Simulation summary

According to PBEsol, substitutional Bi on the As site (Bi_As) in tetragonal NbSiAs (P4/nmm) (1 out of 8) has a substitution energy E_sub of 1.67 eV.

According to optB88-vdW, O'3-NiNaO2 (C2/m) has a calculated band-gap energy of 0.00 eV.

According to PBEsol, a (100) slab of rutile VO2 (9.1 Å thick film) (remark: doubtful: differences from other cells or methods may come from unequal k-meshes, smearings or other settings) has a maximum local spin moment of 1.036 μB.

At the PBE level, a (11-20) slab of hexagonal MoHfN2 (P-6m2) (5.4 Å thick film) shows a near-Fermi-level density of states (DOS, window half-width ≈ 0.2 eV) of 0.238 states/eV per atom.

At the LDA level, substitutional In on the Cd site (In_Cd) in trigonal Zn5CdSTe5 (P3m1) (1 out of 4) (remark: doubtful: it includes the strain energy of another functional's geometry) shows a substitution energy E_sub of 0.72 eV.

According to HSE06+D3(BJ)-ATM, Ga4Sc2AlInO12 (P1) has a calculated band-gap energy of 4.49 eV.

At the MEAM (force field) level, a (110) slab of tetragonal Pd3Al2 (I4/mmm) (8.7 Å thick film) shows a γ_surf of 1.24 J m-2.

According to optB88-vdW, a (110) slab of zinc blende SiGe (H-terminated 7.9 Å slab) has a calculated band-gap energy of 1.39 eV. As measured, Si0.5Ge0.5 (alloy, amorphous) has an optical gap of 1.43 eV (film, hydrogenated a-Si,Ge:H, about 50 at.% Ge, magnetron sputtered, Tauc plot).

According to r²SCAN, a (001) slab of orthorhombic NbPS (Immm) (6.0 Å thick film) (remark: doubtful: it includes the strain energy of another functional's geometry) has a γ_surf of 1.46 J m-2.

At the SevenNet-0+D3(BJ) (machine-learned potential) level, the (111) surface of cubic K2PtBr6 (Fm-3m) (6.1 Å film) shows a γ_surf of 0.17 J m-2.

At the revPBE level, the (010) surface of NaO2 (Pnnm) (13.9 Å film) shows a work function φ of 4.64 eV.

According to PBEsol, monoclinic SnGeSTe (Cm) has a calculated band-gap energy of 0.18 eV.

At the PET-MAD-S 1.6 (machine-learned potential) level, alpha-MoB2 shows a formation energy from the elements of -0.28 eV atom⁻¹. In the lab, MoB2 (P6/mmm) shows a formation enthalpy of -96.2 kJ/mol (hexagonal, 298 K).

At the HSE06@PBE level, a sheet of SnPtS4 (P2/m) (1 layer) shows an electron affinity χ of 4.64 eV.

At the r2SCAN+D4 level, the (100) surface of KAuS (Cmcm) (15.7 Å film) shows a calculated band-gap energy of 2.41 eV.

According to PBE, a (11-20) slab of rhombohedral CdLi2SiGe2 (R3m) (6.5 Å thick film) has an average nearest-neighbor distance ⟨d_NN⟩ of 2.574 Å, a separation of the film's two opposite outermost atomic planes of 5.084 Å and a shortest nearest-neighbor distance of 2.451 Å.

According to PBE+D3(BJ), rhombohedral CuK5Sb2 (R-3m) has a formation energy from the elements of -0.35 eV atom⁻¹.

At the LDA level, face-centered cubic Ac (remark: doubtful) shows a ⟨v_F⟩ of 3.544 10⁵ m/s.

According to PBEsol, a (11-20) slab of trigonal Ga2NP (P3m1) (3.5 Å thick film) has an average nearest-neighbor distance ⟨d_NN⟩ of 1.940 Å, a separation of the film's two opposite outermost atomic planes of 2.731 Å and a shortest nearest-neighbor distance of 1.824 Å.

According to PBEsol, hexagonal Ni4LaNaSi2 (P-6m2) has a near-Fermi-level density of states (DOS, window half-width ≈ 0.4 eV) of 0.639 states/eV per atom.

At the optB88-vdW level, Ru2Ir (P-3m1) shows a near-Fermi-level density of states (DOS, window half-width ≈ 0.2 eV) of 0.925 states/eV per atom and a ⟨v_F⟩ of 6.058 10⁵ m/s.

At the PBEsol level, a (11-20) slab of rhombohedral Al3Ga2As4Sb (R3m) (8.1 Å thick film) shows an electron affinity χ of 4.22 eV.

At the PET-OMAD-S+D3(BJ) (machine-learned potential) level, a 2D sheet of rhombohedral SbAsI6 (R3) (thickness of 2 layers) shows a cleaving energy of 0.39 J m-2.

According to r²SCAN, triclinic Ta5Zr2C7 (P-1) has a near-Fermi-level density of states (DOS, window half-width ≈ 0.4 eV) of 0.279 states/eV per atom.